At the r2SCAN+rVV10 level, an M-phase (P21/c) ZrO2 (010) film with 6 layers of metal ions and vacuum on both sides (each surface carrying 1 added NH3 per 27 Å²) (remark: not checked against measurements) shows an eff. coordination no., cation layer 1 from the surface, avg. of both faces of 6.2, an eff. coordination no., cation layer 2 from the surface, avg. of both faces of 6.7 and an eff. coordination no., cation layer 3 from the surface, avg. of both faces of 6.8.